| Compound | System | Theory | Remark | Energy relative to the ferromagnetic start [meV per Co atom] |
|---|---|---|---|---|
| β-Co | spin polarisation off | DFT (PBE) | doubtful: it includes the strain energy of another functional's geometry | 141.3 |
| shandite-type Co3Sn2S2 | spin polarisation off | DFT (PBEsol) | - | 11.88 |